formula; space group; case; theory; remark; result
RuO4 adsorbed on bare α-Al2O3(0001); -; coverage 0.73 per nm², intact; r2SCAN+rVV10; "not checked against measurements; the gap nearly closes, so it's sensitive to the cell and method"; adsorption energy (negative if bound) -1.56 eV
Sc in place of Al paired with O in place of N at the 180° domain wall on (10-10) in wurtzite AlN; -; the zigzag inversion boundary IDB*, charge +1, defect at (0.333, 0.667, 0) and (-0.333, 0.333, 0) of the non-polar parent's cell, one defect per 185 Å² of wall, wall moving held flat; PBEsol on r2SCAN+rVV10 geometries; not checked against measurements; barrier for the same area of wall without the defect 5.594 eV
HCl* → Cl* + H* on Si-terminated TiSi2(111) in the C54 structure; -; -; rev-vdW-DF2; -; "Cl-H distance in the transition state (breaking bond) 1.44 Å; magnitude of the transition state's imaginary frequency (rigid slab) 84 cm-1; net Bader charge on the adsorbate in the transition state -0.26 e; zero-point correction to the forward barrier -0.05 eV"
unsupported (110) nanosheet comprising 8 cationic layers of orthorhombic Pca21-HfO2; -; c-axis polarization, 1 HF added to each side of the slab, in-plane cell area 36 Å²; one-shot HSE06 on r2SCAN+rVV10 orbitals and geometries; "not checked against measurements; sensitive to the arrangement of H"; change in ionisation energy from the bare film (from the bulk band edge, mean of both faces) 1.41 eV
LuZn2; Imma; r2SCAN structure, axes a < b < c; r2SCAN + Boltzmann transport with a constant mean free path; "this method missed its lab check; the bands' parts of the mean Hall coefficient nearly cancel, so unequal scattering could change even its sign"; "apparent carrier density from the size of the mean Hall coefficient at 295 K 6.31 ×10²² cm⁻³; Hall mobility at 295 K per nm of mean free path 0.718 cm²/(V s)"
decomposition SiClN(CH3)2* → SiN(CH3)2* + Cl* over MnP-structured RhSi (011), Si termination, axes b < a < c; -; -; rev-vdW-DF2; not checked against measurements; reaction energy (each species adsorbed separately) 0.35 eV
a-SiO2 surface at a coverage of 4.1 OH/nm²; -; band of the twist of SiH2 bonded to I and O (one mode per cell) at the reacting site after the step O-H* + SiH2I2 → O-SiH2I* + HI, 1.5 nm² per periodic cell; r2SCAN+rVV10; "one small patch, and a learned potential made the glass; the product may have lower forms"; share of the named motion in the band 59 %
reduced-density amorphous InGaZnO4 (ρ = 4.75 g cm⁻³); -; O atom (bonded to 1 In and 2 Ga at 1.82 to 2.09 Å) (the higher in coupling of 2 such), non-defective cell, melt-quench realization 3; r2SCAN with semicore states; "such values missed their lab check; a learned potential made the glass"; quadrupole coupling C_Q of ¹⁷O 5.27 MHz
bare (110) face of molybdenum; -; "HfCl4 adsorbed on a full inhibitor layer of aniline (bound by aniline → C6H6N* + ½ H2; 2.6 per nm²), in-plane cell area 1.54 nm²"; optB88-vdW//r2SCAN+rVV10; not checked against measurements; molecular adsorption energy (negative if bound) -0.69 eV
polar dissociation of an isolated Mo(CO)(NH3) molecule to Mo(NH3)⁻ and CO⁺ by electron impact; -; -; r2SCAN-D4//ωB97X-D3(BJ); not checked against measurements; thermochemical threshold energy at 0 K 15.14 eV
C2H5* → CH3* + CH2* on Al-terminated Al3Ti(110); -; -; optB88-vdW//rev-vdW-DF2; the same calculation in rev-vdW-DF2 missed its lab check; activation barrier from the adsorbed reactant 1.68 eV
c-Si; -; V_Si, overall spin moment 0 μB when the defect charge is +2, 1 μB when it is +1; HSE06 hybrid DFT; "may be wrong, to judge by measurements; such barriers missed their lab check, and real ones can be far lower"; "Marcus capture barrier (electron capture at charge +2) 1.79 eV; classical capture barrier from the configuration-coordinate curves (hole capture at charge +1) 0.00 eV; Marcus capture barrier (hole capture at charge +1) 0.00 eV"
gaseous C4F10⁻; -; doublet, much stretched, anion of: decafluorobutane; ωB97X-D3(BJ); -; "least positive Hirshfeld charge on one F atom -0.48 e; most positive Hirshfeld charge on one F atom -0.07 e; least positive Hirshfeld charge on one C atom -0.08 e; most positive Hirshfeld charge on one C atom 0.18 e; lowest Hirshfeld spin population on one F atom 0.00; highest Hirshfeld spin population on one F atom 0.29"
reaction TaH2(Cp)* → TaH2* + (Cp)* on Si-terminated TaSi2(10-12); -; -; RPBE//rev-vdW-DF2; "the surface itself rearranges; the path may rise further; the barrier may be far too high, as the path may not begin at the reactant's lowest pose; only an estimate, as no saddle converged"; activation barrier from the adsorbed reactant 2.66 eV
amorphous SiOC (9 at.% C, no H, modeled as Si42C10O64); -; one CO molecule, static geometry at the minimum-energy site of one simulation cell, centre 3.15 Å from the closest atom of the guest-free glass, closest contact C···O = 2.96 Å; r2SCAN+rVV10; "the glass is a bond-switching model; for the intact gas, which may also react with the glass"; "Bader charge of the molecule 0.00 e; bond length in the molecule 1.136 Å; largest displacement of an atom of the glass 0.02 Å; strain energy of the glass 0.01 eV"
otherwise clean Si(001)-2×1, with its top three layers of Ge; -; reaction H* + H* → H2(g) (recombinative desorption) at neighbouring atoms of two dimers in one row (Ge-H and Ge-H), in-plane supercell area 2.36 nm²; r2SCAN+rVV10; a state with two lone dangling bonds may have a lower, spin-polarized form; zero-point correction to the reaction energy (to the separated products) -0.13 eV
a-InZnO (In:Zn = 1:3); -; O atom (bonded to 4 Zn at 1.97 to 2.09 Å), non-defective cell, melt-quench realization 4; r2SCAN with semicore states; "such values missed their lab check; a learned potential made the glass"; quadrupole coupling C_Q of ¹⁷O -2.17 MHz
Pca2₁ Hf0.5Zr0.5O2 with 3.12% Gd on cation sites and 1.56% F on anion sites; -; 0 GPa, one Zr16Hf15GdO63F quasirandom supercell, lowest of the unconstrained ferroelectric switching paths found, 32 formula units; r2SCAN meta-GGA; not checked against measurements; switching barrier 59.0 meV per formula unit
monoclinic O2Zr; P2_1/c; V_Zr, charge -3, spin 1/2, about C1 symmetry, nucleus: Zr with 7 O at 2.07 to 2.25 Å, 3.2 Å from the atom with the most spin; HSE06 hybrid DFT; this charge is never the stable one; "quadrupole coupling eQVzz/h of ⁹¹Zr -20.0 MHz; field-gradient asymmetry η 0.29; net spin on the atom (in its Voronoi cell) -0.003 electrons; net s spin on the atom (in its PAW sphere) -0.001 electrons; net d spin on the atom (in its PAW sphere) -0.002 electrons"
GaSb; F-43m; 90-degree Shockley partial, Burgers vector 1/6⟨112⟩, line along ⟨110⟩, glide plane (111), core structure: glide set, with the double-period reconstruction, dipole array with cores 21 Å apart; r2SCAN meta-GGA; not checked against measurements; "smallest bond angle (at the Sb core) 95 degrees; largest bond angle (at the Sb core) 134 degrees; lowest change in an atom's Voronoi volume from the bulk (at the Sb core) -5.3 %; highest change in an atom's Voronoi volume from the bulk (at the Sb core) 8.5 %"
Al7GaN8; Cm; Ta_Ga, alloy with ordered site occupancies, growth conditions best suited to forming the defect, μ_Ta − μ_Ta(elemental) = -1.4 eV, μ_Ga − μ_Ga(elemental) = 0 eV; r2SCAN with HSE06 band edges; "an unsure finite-size correction; not checked against measurements"; formation energy with Fermi level at valence band top (charge -3) 20.61 eV
Sn_Ga + H near the interface of amorphous HfO2 on amorphous InGa3Zn2O8; -; at a depth of 1.4 Å in amorphous InGa3Zn2O8 from interface 1; r2SCAN meta-GGA; "one site in one model; includes a wider rearrangement of the stack; the passivant doesn't stay bonded at the defect; binding against interstitial H probably comes from the glass's unlike sites, not an attraction; not checked against measurements"; binding energy (positive if bound) relative to interstitial H 4.9 Å into the amorphous InGa3Zn2O8 (Fermi level at mid-gap of amorphous InGa3Zn2O8) 0.76 eV
sinoite (N2OSi2); -; (O_N + V_N) complex, charge -1, spin 1/2, about C1 symmetry, nucleus: Si with 1 O at 1.68 Å, 2 N at 1.76 to 1.80 Å and 1 Si at 2.36 Å, 2.36 Å from the atom with the most spin; HSE06 hybrid DFT; -; "net spin on the atom (in its Voronoi cell) 0.211 electrons; net s spin on the atom (in its PAW sphere) 0.017 electrons; net p spin on the atom (in its PAW sphere) 0.037 electrons; net d spin on the atom (in its PAW sphere) 0.018 electrons"
isolated He⁰–Tc⁰ atom pair; -; lowest electronic state found, relative to the separated-atom limit; scalar-relativistic CCSD(T); not checked against measurements; "interaction energy (1.3 Å apart) 4.856 eV; interaction energy (1.4 Å apart) 3.464 eV; interaction energy (1.5 Å apart) 2.690 eV; interaction energy (1.6 Å apart) 2.177 eV; interaction energy (1.8 Å apart) 1.267 eV; interaction energy (2 Å apart) 0.826 eV"
In-Ga-Zn oxide (amorphous, 3:1:1 metal atomic ratio); -; O atom (bonded to 4 In at 2.15 to 2.31 Å), non-defective cell, melt-quench realization 2; r2SCAN meta-GGA; "such values missed their lab check; a learned potential made the glass; the sign means little, as η is near 1"; "quadrupole coupling C_Q of ¹⁷O -1.98 MHz; field-gradient asymmetry η 0.99"
gaseous TeMeBr; -; name: bromo(methyl)tellurium; ωB97M-V//ωB97X-D3(BJ); not checked against measurements; "vertical ionization energy 8.26 eV; adiabatic ionization energy 8.21 eV; vertical electron affinity 0.52 eV; adiabatic electron affinity 1.62 eV; anion vertical detachment energy 2.57 eV"
nitrided SiO2 on (001) silicon; -; "Si atom (bonded to 1 O at 1.64 Å, 2 N at 1.76 to 1.82 Å and 1 Si at 2.44 Å; 1.3 Å into the amorphous SiO2 from the interface) in a stack"; HSE06 hybrid DFT; one small model of the interface; intrinsic-atomic-orbital (IAO) charge of Si (ground state) 1.27 e
O vacancy with 2 added H atoms near the amorphous SiO2/amorphous InGaZnO4 interface; -; at a depth of 0.3 Å in amorphous SiO2 from interface 1; r2SCAN meta-GGA; "one site in one model; a nearby site is lower; a lower state of another sort isn't counted; binding against interstitial H probably comes from the glass's unlike sites, not an attraction; not checked against measurements"; binding energy (positive if bound) relative to 2 separate atoms of interstitial H 4.1 Å into the amorphous SiO2 (Fermi level at mid-gap of amorphous InGaZnO4) 0.84 eV
MoO2F2 + Si2H6 → MoH(O)2F + SiH3SiH2F (gas-phase ligand exchange); -; -; ωB97X-D3(BJ); -; "Mo-F distance (reacting bond in the first reactant) 1.84 Å; Mo-F Mayer bond order (reacting bond in the first reactant) 0.82; Hirshfeld charge on the Mo in the first reactant 1.10 e; Si-H distance (reacting bond in the second reactant) 1.49 Å; Si-H Mayer bond order (reacting bond in the second reactant) 0.95; Hirshfeld charge on the Si at the reaction site in the second reactant 0.2 e"
N_O in amorphous In-Ga-Zn-O (In:Ga:Zn = 2:1:1); -; O position with first-shell Zn at 1.99, 2.02 Å and In at 2.15, 2.17 Å in the undefected host, E_F at the CB minimum, (1/2)N2 and (1/2)O2 as energy references; HISS; "a learned potential made the glass; not checked against measurements, and a related check on crystals missed; one site in one model"; "formation energy (charge +1) 7.21 eV; formation energy (charge -1) 3.76 eV"
In-Ga-Zn oxide (amorphous, 1:3:2 metal atomic ratio); -; "O atom (of a hydroxyl; neighbours Ga at 2.01 Å (which has 5 O), Zn at 2.14 Å (4 O), In at 2.33 Å (6 O); H at 0.985 Å; 0.98 Å from the defect) at interstitial H (charge +1; as a hydroxyl; nearest metals Ga at 2.5 Å, Zn at 2.7 Å, In at 2.8 Å, Ga at 3.4 Å and Ga at 3.4 Å)"; LAK on r2SCAN geometries; "such values missed their lab check; a learned potential made the glass"; "quadrupole coupling C_Q of ¹⁷O -5.26 MHz; field-gradient asymmetry η 0.28"
reaction Ru(tmm)(CO)3* + O* → Ru(CH2C(CH)CH2)(CO)3* + OH* on Ru(10-11); -; tmm: trimethylenemethane; optB88-vdW//rev-vdW-DF2; this method puts whole depositions too far uphill; reaction energy (each species adsorbed separately) -0.19 eV